With r²SCAN, we obtain for the (110) surface of VS2 (space group I-4m2) a work function of 5.69 eV.

With r²SCAN, we obtain for a (312)-oriented EuDy₂Ta₂WN₆ surface (space group Cmcm) a work function of 3.29 eV.

Calculations on the (100) surface of Ta2VB2 (space group P4/mbm) with r²SCAN yield a work function of 3.98 eV.

Calculations on a (100)-oriented Tc₅Si₃ surface (space group I4/mcm) with r²SCAN yield a work function of 4.50 eV.

With r²SCAN, we obtain for a (150)-oriented LiSc₂O₃ surface (space group Immm) a work function of 1.98 eV.

With r²SCAN, we obtain for a (321)-oriented A15 Mo₃Ir surface a work function of 4.29 eV.

Calculations on a (100)-oriented Cu₃Ge₅P₆ surface (space group I-43m) with r2SCAN+rVV10 yield a work function of 4.91 eV.

With r2SCAN+rVV10, we obtain for a (20-21)-oriented ScS surface (space group P6₃/mmc) a work function of 3.68 eV.